First-principles data

r2SCAN predicts that a (10-10) slab of AuCaSb (≈8 Å thick, Au → Hg substitution at the outermost Au sites) has a density of states within about 0.2 eV of the Fermi level of 0.583 states/eV per atom. PBEsol gives a (100)-oriented MoNbO₄ surface [I-4m2] (t_film = 4.0 Å) a work function of 4.12 eV. PBEsol predicts that neutral V_Co in ZnCoZr₂ [P4/mmm] (pure-element reservoirs, 32-atom supercell) has a formation energy of 1.39 eV. PBEsol gives a (110)-oriented CsBr₂ surface [I4/mmm] (t_film = 3.4 Å) an ionization potential of 5.51 eV. MVS predicts that Ca2RhAl [R3m] (remark: doubtful) has a mean Fermi velocity of 4.772 10⁵ m/s. PBEsol+DMFT gives Nb6CuAsP [P-6] a largest lasting moment of a d shell in the paramagnet of 0.131 μB, a largest instantaneous moment of a d shell of 1.742 μB and a mass enhancement of the quasiparticles of 1.113. HSE06+D3 gives Ga4TeSe2S [P2/m] a theoretical band gap of 1.79 eV. HSE12s gives the (100) surface of K2MgH4 [I4/mmm] (10.0 Å film) (remark: doubtful: it includes the strain energy of another functional's geometry) a surface energy of 0.36 J/m2. r2SCAN predicts that Pb₃Sn₂Se₅S [C2/m] has a density of 6.589 g/cm³, a mean distance to the nearest neighbour of 2.814 Å, a lattice constant a of 13.47 Å, a lattice constant b of 5.967 Å, a lattice constant c of 8.581 Å and a β of the conventional cell of 110.0 °. LDA gives a (001)-oriented Au₆Pd₂Cr surface [C2/m] (t_film = 12.1 Å) (remark: not the ground state) a density of states within about 0.2 eV of the Fermi level of 0.534 states/eV per atom, a spin polarisation near the Fermi level of 39.73 % and a largest spin moment on one atom of 3.577 μB. r2SCAN predicts that a (11-20)-oriented Cu₂Ag₃Co surface [P3m1] (t_film = 8.2 Å) has a work function of 4.20 eV. PET-OMAD-S (machine-learned potential) gives Zn₂SrGeSi [I4mm] a volume of 19.1 Å³/atom. PBEsol predicts that a neutral Hf vacancy in Sc2HfSiO7 [Cm] (44-atom cell) has a net spin moment of the cell of 4 μB and a largest spin moment on one atom of 0.699 μB. r2SCAN predicts that ZrPtSe2Te2 [P-3m1] has a density of states within about 0.4 eV of the Fermi level of 0.285 states/eV per atom. HISS predicts that Ga_Si in IrMoSi [Pnma] (1 of 8 replaced) (remark: doubtful: the cell isn't fully relaxed) has a density of states within about 0.4 eV of the Fermi level of 0.270 states/eV per atom. PET-OMat-S (machine-learned potential) predicts that Ag₆Ti₂ZrHf₃ [Cmm2] has a transverse speed of sound in a polycrystal of 2.165 km/s and an elastic Debye temperature of 270.4 K.